First-principles data

With HSE06, we obtain for the (100) surface of LiAuS2 in C2/m (6.7 Å film) a γ<sub>surf</sub> of 0.1 J m⁻². Calculations on an ordered Zr<sub>0.8</sub>Ti<sub>0.2</sub>C(110) slab in I4/mmm, tetragonal (9.2 Å film) with PBEsol yield a γ<sub>surf</sub> of 1.8 J m⁻². With HISS, we obtain for a Sc<sub>4</sub>ZrCu<sub>5</sub>(110) slab in P4/mmm, tetragonal (9.0 Å film) (remark: doubtful: it includes the strain energy of another functional's geometry) a γ<sub>surf</sub> of 1.4 J m⁻². Calculations on a Mg<sub>3</sub>Ga(111) slab in Pm-3m, cubic (7.5 Å film) with LDA (remark: doubtful: it includes the strain energy of another functional's geometry) yield a γ<sub>surf</sub> of 0.7 J m⁻². With PET-OMat-S (machine-learned potential), we obtain for a Ru<sub>2</sub>PtNiAl<sub>4</sub>(11-20) slab in R-3m, rhombohedral (10.5 Å film) a γ<sub>surf</sub> of 1.7 J m⁻². With PET-MAD-S 1.6 (machine-learned potential), we obtain for the (110) surface of Tl2S2Te in Cmc21 (17.8 Å film) a γ<sub>surf</sub> of 0.2 J m⁻². With HSE06, we obtain for a Mo<sub>2</sub>AlC(11-20) slab in R3m, rhombohedral (9.0 Å film) (remark: doubtful: it includes the strain energy of another functional's geometry) a γ<sub>surf</sub> of 2.7 J m⁻². Calculations on a LaTa<sub>2</sub>Ru<sub>3</sub>(110) slab in P4/mmm, tetragonal (6.6 Å film) with HSEsol+SOC (remark: doubtful: it includes the strain energy of another functional's geometry) yield a γ<sub>surf</sub> of 2.4 J m⁻². With r²SCAN, we obtain for an Y<sub>6</sub>Bi<sub>5</sub>Te(010) slab in C2/m, monoclinic (6.6 Å film) a γ<sub>surf</sub> of 1.1 J m⁻². Calculations on a RaAg<sub>2</sub>SiSe<sub>4</sub>(010) slab in I222, orthorhombic (10.9 Å film) with PET-MAD-S 1.6+D3(BJ) (machine-learned potential) (remark: doubtful) yield a γ<sub>surf</sub> of 0.5 J m⁻². Calculations on the (0001) surface of AcAt3 in P63/m (4.9 Å film) with r²SCAN yield a γ<sub>surf</sub> of 0.1 J m⁻². With optB88-vdW, we obtain for a BaCdO<sub>2</sub>(001) slab in Pnma, orthorhombic (11.9 Å film) (remark: doubtful: it includes the strain energy of another functional's geometry) a γ<sub>surf</sub> of 1.2 J m⁻². With OFR2, we obtain for a SrIrZn<sub>2</sub>(11-20) slab in R-3m, rhombohedral (10.7 Å film) (remark: doubtful: it includes the strain energy of another functional's geometry) a γ<sub>surf</sub> of 1.2 J m⁻². With PET-OMAD-S (machine-learned potential), we obtain for a Ti<sub>4</sub>GaC<sub>2</sub>S(11-20) slab in P-6m2, hexagonal (6.2 Å film) a γ<sub>surf</sub> of 2.5 J m⁻². With SevenNet-l3i5 (machine-learned potential), we obtain for the (001) surface of GeSiO4 in P-421m (11.2 Å film) a γ<sub>surf</sub> of 2.3 J m⁻². Calculations on a TiVC(110) slab in I-42d, tetragonal (4.8 Å film) with PBEsol yield a γ<sub>surf</sub> of 3.1 J m⁻².